Calculated properties

tetragonal CrCo2GaC (space group P4/mmm) | r²SCAN | volume: 10.8 Å³ per atom
monoclinic Co2Ir2Ni (space group Cm) | PBEsol | bulk modulus: 282 GPa